DFT results

DFT (r2SCAN) run on amorphous In-Ga-Zn oxide (In:Ga:Zn = 1:3:6), Zn atom (bonded to 3 O; 2.91 Å from the defect) at interstitial H (charge -1; as a hydroxyl; nearest metals Zn at 2.4 Å, Zn at 2.5 Å, Ga at 2.8 Å, Ga at 2.9 Å and Zn at 2.9 Å) (remark: not checked against measurements; a learned potential made the glass; it may ionize in a larger cell; metals trap two of the electrons, and in HSE06 such forms are almost never as stable as charge +1; without the cell's charged background, about 0.2 eV higher per unit of positive charge; with the core hole its sign may differ) finished: Zn 1s binding energy shift in the initial-state approximation, relative to the Zn mean in the pristine film = 0.71 eV, change in the atom's initial-state Zn 1s binding energy on introducing the defect = 0.23 eV
rev-vdW-DF2//r2SCAN+rVV10 run on Mo(110) clean surface, reaction TaCl5 → TaCl4* + Cl* (dissociative adsorption), A = 1.12 nm² per surface cell (remark: not checked against measurements; other bonds change too) finished: overall reaction energy, from the separated reactants to the product = -4.91 eV
r2SCAN+rVV10 run on (001) face of silicon (2×1 structure, rest of the surface covered with H), band of the antisymmetric Ge-Si stretch of Si bonded to two Cl and two Ge (one mode per cell) at the reacting site after the step SiCl2(g) → SiCl2* (at the two atoms of one dimer (bare Ge and bare Ge)), in-plane cell area of 2.4 nm² (remark: the product may have lower forms) finished: harmonic frequency = 351 cm-1
ωB97M-V/C-PCM//B3LYP-D4 run on oxidation by aqueous HO₂⁻ of the Si-Si bond at a (100)-like SiF₂-Si edge site of the H-terminated Si10 cage model of silicon, microsolvated by 3 additional H2O, c(etchant) = 1 mol/L, oxidation in multiple steps (remark: this method missed its lab check; no saddle was found, so a constrained structure stands in for it) finished: free energy of the Si–O bond-forming transition state TS1 relative to the isolated reactants at 25 °C = 28.0 kJ mol⁻¹
HSE06//r2SCAN+rVV10 run on originally adsorbate-free β-Si₃N₄(101̄0) with 0.8 × 10¹⁴ N atoms/cm² each replaced by 3 Cl, surface area of 1.32 nm² per cell (remark: a rebuilt layer, which a real surface needn't reach) finished: highest occupied state of the slab's upper half relative to the vacuum level = -6.98 eV, LUMO level of the upper half of the slab relative to vacuum = -2.65 eV
r2SCAN+rVV10 run on pair of substitutional O atoms on adjacent top and bottom Se sites in freestanding monolayer 2H-WSe₂ finished: preferred charge state when the Fermi level lies at the middle of the band gap = 0.00 e
ωB97M-V//ωB97X-D3(BJ) run on gas-phase SiH₂Cl₂ activation by Ir(CH₂CHCH₂)(CO)₂ through oxidative addition to yield Ir(CH₂CHCH₂)(SiH₂Cl)Cl(CO)₂ (remark: this method missed its lab check on transition metals' reaction enthalpies) finished: ΔH_rxn at 298 K = -37.2 kJ mol⁻¹, Gibbs free energy of reaction at 100 °C and 1 bar = 29.9 kJ mol⁻¹, Gibbs free energy of reaction at 200 °C and 1 bar = 48.1 kJ mol⁻¹, Gibbs free energy of reaction at 300 °C and 1 bar = 66.3 kJ mol⁻¹, Gibbs free energy of reaction at 400 °C and 1 bar = 84.3 kJ mol⁻¹
harmonic transition-state theory on RPBE//rev-vdW-DF2 run on AlH₃Cl* dissociation to AlH₂Cl* + H* on the IrAl(110) surface exposing both Al and Ir (remark: a bond is so stretched that an adsorbate may be little more than its pieces; the barrier may be too low, as DFT didn't follow the whole path) finished: log10 k_fwd (s⁻¹) at 200 °C = 12.3, log10 k_fwd (s⁻¹) at 300 °C = 12.4, log10 k_fwd (s⁻¹) at 400 °C = 12.5, log10 of the reverse reaction rate per site in s⁻¹ at unit coverages and 300 °C = 4.9
r2SCAN+rVV10 run on single Pb atom on a freestanding h-BN sheet, one layer thick, with one B atom removed (remark: not checked against measurements; leaving the opening costs more) finished: trans-sheet penetration energy barrier measured from the as-landed position = 4.70 eV
transition-state theory on ωB97M(2)//PBE0-D3(BJ) run on gas-phase reaction Ru(EtCp)(dmpd) + H2 → Ru(EtCp)H + Hdmpd, dmpd: 2,4-dimethylpentadienyl (remark: not checked against measurements; the saddle lies below the separated products; oxidative addition wasn't searched) finished: log10 of the effective first-order rate constant in s⁻¹ for 100 Pa of coreactant at 200 °C = -21.4, log10 of the effective first-order rate constant in s⁻¹ for 100 Pa of coreactant at 300 °C = -15.6, log10 of the effective first-order rate constant in s⁻¹ for 100 Pa of coreactant at 400 °C = -11.5
hybrid DFT (HSE06) run on silicon dangling bond back-bonded to three oxygen atoms near the interface of SiO₂ with Si₀.₅Ge₀.₅(001) coherently strained to Si, 3.6 Å into the amorphous SiO2 from interface 2, total charge +1, reaction: Si-H + H on an anion → bare Si + H2 (remark: one path at one site in one model; this method missed its lab check) finished: relative IS energy (reference: neutral dangling bond alone + H₂ gas + hole at Ev of Si₀.₅Ge₀.₅) = -0.24 eV, ETS relative to isolated DB⁰ + H₂(g) + h⁺ at the Si₀.₅Ge₀.₅ VBM = 0.54 eV, final-state energy relative to the isolated neutral dangling bond, gas-phase H₂ and a hole at the Si₀.₅Ge₀.₅ VBM = 0.20 eV
PBE0-D3(BJ)//ωB97X-D3(BJ) run on gas-phase dissociative electron attachment e⁻ + V(NEtMe)4 → V(NEtMe)3⁻ + NEtMe (remark: not checked against measurements) finished: Eth (thermochemical, 0 K) = 2.14 eV
ωB97M-V//ωB97X-D3(BJ) run on gaseous SnBr4, name: tin tetrabromide finished: Br 4p contribution to the hole orbital after ionisation without geometry relaxation = 99 %, rms radius of the orbital vacated by ionization without geometry relaxation = 2.1 Å
ωB97M-V//ωB97X-D3(BJ) run on gaseous B(vinyl)3, name: trivinylborane finished: ΔE_relax (cation, neutral geometry → cation geometry) = -0.76 eV, energy of the relaxed anion relative to the anion at the neutral geometry = -0.08 eV
r2SCAN on r2SCAN+rVV10 geometries run on hydroxylated α-Al₂O₃(0001) termination with 15.3 μ-OH/nm², surface O atom (bonded to H and Al, and to Al of the adsorbate; donating an H bond to O; 0.2 Å above the adsorbate-free surface's top heavy atom) beside the adsorbed product of the step O-AlEt2* + H2O → O-AlEt(OH)* + C2H6 (earlier: AlEt3 monomer binds at O-H and loses Et as C2H6), at a coverage of 0.73/nm² (remark: the product may have lower forms) finished: ground-state Bader charge of O = -1.56 e, final-state Bader charge of O, including the core-hole charge = -0.95 e
HSE06 on r2SCAN+rVV10 geometries run on Al-substituted polar orthorhombic HfO₂ with Al on 6.25% of cation sites and 1.56% of the O sites vacant to compensate it, film orientation (111), biaxial strain +1%, one Hf₃₀Al₂O₆₃ SQS, switching path: uniform, via Pbcm, oxygen through the cation planes (remark: not checked against measurements) finished: polarization switching barrier = 193.0 meV per formula unit
hybrid DFT (HSE06) run on m-HfO₂ (P21/c) with Zr on 75% of cation sites, arranged so the dopants fill neighbouring cation planes in turn, the planes normal to the polar phase's b axis, supercell of Zr₂₄Hf₈O₆₄, σij = 0 for all components finished: shortest lattice parameter of the pseudocubic cell = 5.144 Å, median of the three pseudocubic lattice parameters = 5.191 Å, maximum pseudocubic lattice parameter = 5.318 Å
DFT (r2SCAN) run on C dangling bond backed by three Si near the nitrided SiO₂/4H-SiC interface on the polar faces, 1.0 Å into the 4H-SiC from interface 2, the C face, (000-1), of 4H-SiC against nitrided SiO2 (remark: one site in one model; shallow levels aren't counted) finished: equilibrium charge state for EF = E_VBM of 4H-SiC = 0.00 e, thermodynamically stable charge state with the Fermi level at the 4H-SiC CBM = -1 e
DD-PBE0 on HSE06 geometries run on monoclinic InGaZnO₄ (#10), Mg–O defect pair (Mg(Zn)–Oᵢ), Ga and Zn ordered in rows, charge +1, spin 1/2, about Cs symmetry, nucleus: Ga with 5 O at 1.86 to 2.21 Å, 3.57 Å from the atom with the most spin, mean of 2 alike (remark: the isotropic part lacks core polarization) finished: Fermi contact term for ⁶⁹Ga = -4.32 MHz, axial hyperfine coupling constant b of ⁶⁹Ga (with A∥ = a + 2b) = 0.32 MHz
PBE0-D3(BJ)//ωB97X-D3(BJ) run on gaseous SiOClBr, name: bromochlorooxosilicon finished: vertical ionization energy = 10.84 eV, adiabatic ionization energy = 10.36 eV
harmonic transition-state theory on rev-vdW-DF2 run on dissociation of adsorbed H₂ into 2 H adatoms on the Si-terminated TaSi₂(101̄2) surface (remark: this method missed its lab check on barriers; DFT didn't follow the whole path) finished: log10 k_fwd (s⁻¹) at 200 °C = 3.8, log10 k_fwd (s⁻¹) at 300 °C = 4.9, log10 k_fwd (s⁻¹) at 400 °C = 5.6, log10 of the reverse reaction rate per site in s⁻¹ at unit coverages and 300 °C = 2.8, log10 of the reactive uptake coefficient per gas-surface collision at T = 300 °C = -6.3
RPBE//r2SCAN+rVV10 run on (010) facet of YF₃, reaction Y(CH3)* + F* + CH4(g) → Y(CH3)2* + HF(g) at a top Y atom (originally bonded to 8 F), surface area of 1.66 nm² per cell (remark: not checked against measurements) finished: ΔE of ligand uptake = 3.05 eV
B3LYP-D4/C-PCM run on second transition state in the aqueous cleavage of the Si-O bond of SiH2(OSiH3)-OSiH3 (a cluster model of hydrogen silsesquioxane) by HF with H3O⁺, 3 further explicit waters, etchant at 1 mol/L, its parts already together, associative path; at this point: 2 H transfers finished: silicon–oxygen separation along the bond to the leaving group = 1.684 Å, modulus of the imaginary frequency ωi = 164 cm-1
CCSD(T)//ωB97X-D3(BJ) run on gas-phase dissociative electron attachment e⁻ + SiEtCl2 → SiCl2⁻ + C2H5 (remark: not checked against measurements) finished: Eth (thermochemical, 0 K) = 0.71 eV